Computed values

rev-vdW-DF2 run on Ir(cyclo[CH2CHCHCHCHCH]) adsorbed on Ir(211) finished: nearest-neighbor distance from adsorbate Ir to surface Ir = 2.55 Å, d(C_ads–Ir_surf), shortest = 2.13 Å, max. Ir-C bond length (adsorbate) = 2.18 Å, maximum C-C bond length within the adsorbate = 1.52 Å